Simulation summary

wz-GaN with a cation-site B concentration of 8.33%, film orientation (0001), +3% biaxial strain, Ga44B4N48 simulation cell, one quasi-random structure by r2SCAN (remark: not checked against measurements) -> k_t^2 2.9 %